HSE06 run on CsTaF6 in P63/mmc finished: calculated minimum direct band gap = 8.82 eV, volumetric mass density = 2.95 g/cm³, energy relative to competing phases = -67 meV per atom
HSE06 run on Li₆TeO₆ in R3̄, rhombohedral finished: calculated minimum direct band gap = 5.24 eV
r2SCAN+U run on Li3Mn2In3O8 in R3m finished: calculated minimum direct band gap = 1.00 eV
HSE06 run on Na₂HgS₂ in I4/mmm, tetragonal finished: calculated minimum direct band gap = 2.70 eV
HSE06 run on YAgS₂ in R3m, rhombohedral finished: calculated minimum direct band gap = 3.34 eV
HSE06 run on Be₅Si₅C₆N₂ in P3m1, trigonal finished: calculated minimum direct band gap = 1.79 eV
HSE06 run on TlBa₂NbO₆ in Fm3̄m, cubic finished: calculated minimum direct band gap = 3.97 eV
HSE06 run on SrBiO₂I in Cmcm, orthorhombic finished: calculated minimum direct band gap = 4.28 eV